First-principles data

formula; symmetry; functional; onset of strong absorption (10 per μm) [eV]; reflectance at 589 nm [%]; refractive index at 589 nm; extinction coefficient at 589 nm; refractive index at 193 nm; extinction coefficient at 193 nm; expt.
Mg2SiO4; C2/m; TPSS; 5.781; 8.438; 1.819; 0.000; 2.066; 0.209; Mg2SiO4 (forsterite, Pnma): refractive index = 1.63 (at 589 nm, anisotropic crystal)